ZnHg3SeTe3 (P4/mmm)
functional: PET-OMat-S (machine-learned potential)
V/N: 27.0 Å³ per atom

monoclinic Ga₄PAs₃ (#7)
functional: MACE-MPA-0 (machine-learned potential)
V/N: 22.9 Å³ per atom